Al₂CaPt₂ [I4/mmm], (103) surface; RPBE; RPBE ΔE_ads(*H): -0.20 eV